Simulation summary

amorphous SiO2 with a surface OH density of 4.1 nm⁻², surface O atom (bonded to Si, and to Ga of the adsorbate; 0.4 Å below the adsorbate-free surface's top heavy atom) beside the adsorbed product of the step O-H* + (O)2GaEt* → (O)3Ga* + C2H6 (earlier: GaEt3 binds at O-H and loses Et as C2H6, then the grafted group loses Et as C2H6 to another O-H), surface coverage 0.69 nm⁻² by r2SCAN ΔSCF on r2SCAN+rVV10 geometries (remark: its lab check passed, but had no case like this; one small patch, and a learned potential made the glass; the surface is metastable, as it has a lower form; the product may have lower forms) => O 1s XPS peak position on a binding-energy scale zeroed at the adsorbate-free surface's vacuum level and calibrated with one measured line 537.26 eV, O 1s chemical shift referenced to the substrate's own O 1s line -0.95 eV, O 1s core-level shift excluding final-state screening, relative to the same line of the substrate -0.76 eV, relaxation contribution to the O 1s chemical shift with respect to the substrate peak -0.19 eV
α-Al2O3 (0001) (hydroxylated, bridging OH: 15.3 nm⁻²), surface O atom (bonded to H and 2 Al, and to Al of the adsorbate; donating 2 H bonds to O; 0.2 Å above the adsorbate-free surface's top heavy atom) beside intact adsorbed AlMe2F, surface coverage 0.73 nm⁻² by PBEsol ΔSCF on r2SCAN+rVV10 geometries (remark: its lab check passed, but had no case like this) => O 1s XPS peak position on a binding-energy scale zeroed at the adsorbate-free surface's vacuum level and calibrated with one measured line 536.48 eV, O 1s chemical shift referenced to the substrate's own O 1s line 2.14 eV
amine-functionalized monoclinic HfO2(001) bearing 3.8 bridging NH2 and 3.8 bridging OH groups per square nanometer, O atom (in C5H7O2; bonded to C, and to 2 Hf of the surface) of reacted acetylacetone (enol) (split into C5H7O2 (on Hf) and H (on N)), surface coverage 0.95 nm⁻² by r2SCAN ΔSCF on r2SCAN+rVV10 geometries (remark: its lab check passed, but had no case like this; the surface is metastable, as it has a lower form; other products may be lower) => O 1s XPS peak position on a binding-energy scale zeroed at the adsorbate-free surface's vacuum level and calibrated with one measured line 536.65 eV, O 1s chemical shift referenced to the substrate's own O 1s line 1.94 eV, O 1s core-level shift excluding final-state screening, relative to the same line of the substrate 1.28 eV, relaxation contribution to the O 1s chemical shift with respect to the substrate peak 0.66 eV